{"formula": "Fe₃Ti₂W", "sg": "P4/mmm", "xc": "PBEsol+SOC", "magnetic moment [Bohr magnetons per atom]": 0.3}